Computed values

gaseous PH(SiMe3), name: hydrido(trimethylsilyl)phosphorus | ωB97M-V//ωB97X-D3(BJ) (remark: not checked against measurements) | adiabatic EA 1.67 eV
gaseous ZnH(NEt2), name: (diethylamido)hydridozinc | ωB97M-V//ωB97X-D3(BJ) (remark: not checked against measurements; the ion is at best metastable) | adiabatic EA -0.38 eV | vertical photodetachment energy of the anion 0.66 eV
gaseous SiF2Cl, name: chlorodifluorosilyl radical | PBE0-D3(BJ)//ωB97X-D3(BJ) (remark: this method's mean absolute error is over its lab check's limit) | adiabatic EA 2.52 eV
gaseous Ru(CNMe), name: (methyl isocyanide)ruthenium | B2GP-PLYP-D3(BJ)//ωB97X-D3(BJ) (remark: not checked against measurements; spin-contaminated) | adiabatic EA 0.70 eV | vertical photodetachment energy of the anion 0.85 eV
gaseous c-C4F8O, name: octafluorotetrahydrofuran | r2SCAN-D4//ωB97X-D3(BJ) (remark: not checked against measurements) | adiabatic electron affinity with substantial bond lengthening in the anion 0.39 eV | anion vertical detachment energy (anion greatly stretched) 3.03 eV
gaseous Ir(PH3), name: (phosphine)iridium | PBE0-D3(BJ)//ωB97X-D3(BJ) (remark: not checked against measurements; a ground state's spin is unsure) | adiabatic EA 0.68 eV | vertical photodetachment energy of the anion 0.73 eV
gaseous WF4(OH), name: tetrafluoro(hydroxo)tungsten | r2SCAN-D4//ωB97X-D3(BJ) (remark: not checked against measurements; a ground state's spin is unsure) | adiabatic EA 1.55 eV | vertical photodetachment energy of the anion 2.23 eV
gaseous GaMe2(NEtMe), name: (ethylmethylamido)dimethylgallium | B2GP-PLYP-D3(BJ)//ωB97X-D3(BJ) (remark: not checked against measurements; the ion is at best metastable) | adiabatic EA -0.23 eV | vertical photodetachment energy of the anion 0.57 eV
gaseous Ni(CO)3(N2), name: tricarbonyl(dinitrogen)nickel | B2GP-PLYP-D3(BJ)//ωB97X-D3(BJ) (remark: not checked against measurements; spin-contaminated) | adiabatic electron affinity for forming the anion as weakly bound fragments 0.25 eV | vertical detachment energy of the anion (weakly bound fragments) 1.00 eV
gaseous BOF, name: fluorooxoboron | ωB97M-V//ωB97X-D3(BJ) (remark: not checked against measurements; the ion is at best metastable) | adiabatic EA -0.09 eV | vertical photodetachment energy of the anion 1.14 eV
gaseous AsH(SH), name: hydrido(sulfanyl)arsenic | ωB97M-V//ωB97X-D3(BJ) (remark: not checked against measurements) | adiabatic EA 1.36 eV
gaseous FeI2(CO)2, name: dicarbonyldiiodoiron | ωB97M-V//ωB97X-D3(BJ) (remark: not checked against measurements; a ground state's spin is unsure) | adiabatic EA 2.84 eV
gaseous Y(SMe)2, name: bis(methanethiolato)yttrium | ωB97M-V//ωB97X-D3(BJ) (remark: not checked against measurements) | adiabatic electron affinity (anion optimises to a rearranged structure) 1.09 eV
gaseous BCl2(NEtMe), name: dichloro(ethylmethylamino)borane | r2SCAN-D4//ωB97X-D3(BJ) (remark: not checked against measurements; the ion is at best metastable; a dipole-bound anion wouldn't show in this basis) | adiabatic EA -0.49 eV
gaseous AlH2Me, name: dihydrido(methyl)aluminium | r2SCAN-D4//ωB97X-D3(BJ) (remark: not checked against measurements) | adiabatic EA 0.34 eV | vertical photodetachment energy of the anion 0.95 eV
gaseous Mo(EtCp)H2, name: (ethylcyclopentadienyl)dihydridomolybdenum | B2GP-PLYP-D3(BJ)//ωB97X-D3(BJ) (remark: not checked against measurements; a ground state's spin is unsure) | adiabatic EA 0.99 eV | vertical photodetachment energy of the anion 1.16 eV
gaseous SnH3(NH2), name: amidotrihydridotin | CCSD(T)//ωB97X-D3(BJ) (remark: not checked against measurements; the ion is at best metastable) | adiabatic EA -0.33 eV | vertical photodetachment energy of the anion 0.86 eV
gaseous AlMe2(Me-amd), name: (N,N'-dimethylacetamidinato)dimethylaluminium | ωB97M-V//ωB97X-D3(BJ) (remark: not checked against measurements; the ion is at best metastable; a dipole-bound anion wouldn't show in this basis) | adiabatic EA -0.72 eV
gaseous BMe3(PH3), name: trimethyl(phosphine)boron | CCSD(T)//ωB97X-D3(BJ) (remark: not checked against measurements; the ion is at best metastable; a dipole-bound anion wouldn't show in this basis) | adiabatic electron affinity for forming the anion as weakly bound fragments -0.06 eV
gaseous SiF3(NHMe), name: trifluoro(methylamino)silane | B2GP-PLYP-D3(BJ)//ωB97X-D3(BJ) (remark: not checked against measurements; the ion is at best metastable; a dipole-bound anion wouldn't show in this basis) | adiabatic EA -0.88 eV
gaseous Ir(acac), name: (acetylacetonato)iridium | ωB97M-V//ωB97X-D3(BJ) (remark: not checked against measurements; a ground state's spin is unsure) | adiabatic EA 0.72 eV
gaseous InMe3(OMe2), name: (dimethyl ether)trimethylindium | r2SCAN-D4//ωB97X-D3(BJ) (remark: not checked against measurements; the ion is at best metastable; a dipole-bound anion wouldn't show in this basis) | adiabatic electron affinity for forming the anion as weakly bound fragments 0.00 eV
gaseous GaH2(NEtMe), name: (ethylmethylamido)dihydridogallium | CCSD(T)//ωB97X-D3(BJ) (remark: not checked against measurements; the ion is at best metastable) | adiabatic EA -0.03 eV | vertical photodetachment energy of the anion 0.72 eV
gaseous Fe(CO)3(PH3), name: tricarbonyl(phosphine)iron | r2SCAN-D4//ωB97X-D3(BJ) (remark: not checked against measurements; the double hybrid and the other functionals disagree; a ground state's spin is unsure) | adiabatic EA 1.96 eV